formula  space group  system  method  remark  result
AlN  -  Zn on the Al site paired with Zn on the Al site, charge -1, spin 1/2, about Cs symmetry, nucleus: N with 4 Al at 1.88 to 1.90 Å, 2.95 Å from the atom with the most spin, mean of 2 alike  r²SCAN on HSE06 geometries  in a test radical the isotropic part was over 25% off the all-electron value  ¹⁴N isotropic hyperfine coupling constant 1.19 MHz; axial part b of the ¹⁴N hyperfine interaction (A∥ = a_iso + 2b) 1.10 MHz
h-BN  P6_3/mmc, no. 194  C on the B site paired with a N monovacancy, at the measured lattice, charge -1, spin 1/2, about C1 symmetry, nucleus: N with 3 B at 1.42 to 1.63 Å, part of the defect, 2.8 Å from the atom with the most spin  r²SCAN on HSE06 geometries  this charge is never the stable one; in a test radical the isotropic part was over 25% off the all-electron value  ¹⁴N isotropic hyperfine coupling constant 0.30 MHz; axial part b of the ¹⁴N hyperfine interaction (A∥ = a_iso + 2b) 0.40 MHz
wurtzite GaN  P63mc  Re on Ga's site, charge +2, spin 1, about C3v symmetry, nucleus: N with 1 Re at 1.94 Å and 3 Ga at 2.03 Å, 1.94 Å from the atom with the most spin  PBEsol on HSE06 geometries  -  ¹⁴N isotropic hyperfine coupling constant -1.05 MHz; axial part b of the ¹⁴N hyperfine interaction (A∥ = a_iso + 2b) -1.48 MHz; ¹⁴N NQCC 0.38 MHz; spin density integrated over the atom's Voronoi cell 0.122 electrons